formula  space group  method  absorption of a small sphere in water (400 to 700 nm) [μm²/μm³]  absorption of a small sphere in water (700 to 1350 nm) [μm²/μm³]
Ir2Sr  Fd-3m, #227  DFT (r2SCAN)  13  2.4
Fe2Ni9Ti  P4/mmm, #123  DFT (r2SCAN)  10  2.5
MoPt2Ge2Si  Pmc21  DFT (r2SCAN)  8.9  3.8
NdZn3  Pnma, #62  DFT (r2SCAN)  13  5.0
PtRu2Y3  P4/mmm, #123  DFT (r2SCAN)  20  5.4
Rh3GeBi2  Cmc21  DFT (r2SCAN)  13  4.7
SbSc2Te  P4/mmm, #123  r²SCAN+rVV10  14  11
Au6CaY2  P6/mmm, #191  DFT (r2SCAN)  31  7.3
ordered Hf0.75Ti0.25Pt  Pm, #6  DFT (r2SCAN)  14  5.1
AlGaV  I4/mmm, #139  DFT (r2SCAN)  9.9  5.8
MgHfPdZn  F-43m  DFT (r2SCAN)  22  5.8
Au2YZn3  C2/m, #12  DFT (r2SCAN)  18  3.5
In2Mg6Pd  P-62m, #189  DFT (r2SCAN)  9.6  2.7
C3TiV5  C2/m, #12  DFT (r2SCAN)  13  5.2
Cl2H2I  C2/c, #15  r²SCAN+rVV10  3.0  16
Y2Rh5B2Sb  P4/mbm  DFT (r2SCAN)  14  5.9
Pt3Y4Zn  Pmm2, #25  DFT (r2SCAN)  22  5.7
Nb4InSiC2  P-6m2  DFT (r2SCAN)  11  5.4
BaRh4As12  Im-3  DFT (r2SCAN)  5.8  4.9
Pd5Te  C2/m, #12  DFT (r2SCAN)  19  4.8
Al3CrTa2  R-3m, #166  DFT (r2SCAN)  12  4.4
MgNb2Rh3  P4/mmm  DFT (r2SCAN)  12  5.0
GaLa2Mg  Cmcm, #63  DFT (r2SCAN)  16  4.3
CrFe3  Cmmm, #65  DFT (r2SCAN)  11  4.1
Ba4Ir3O10  P2_1/c, #14  DFT (r2SCAN)  4.4  12
BiInSn2  R3m, #160  r²SCAN+rVV10  8.8  2.4
AgPd4Te8  F-43m, #216  r²SCAN+rVV10  21  5.5
Ga4La2Ni3Ru  P-4m2, #115  DFT (r2SCAN)  19  4.8
CuSc3Te2Zr3  P-62m, #189  DFT (r2SCAN)  16  5.9
HfScW4  F-43m, #216  DFT (r2SCAN)  10  4.2
AlBBa2Pd6  R-3m, #166  DFT (r2SCAN)  18  6.9
BaGa2La2Ni4  C2/m, #12  DFT (r2SCAN)  17  5.7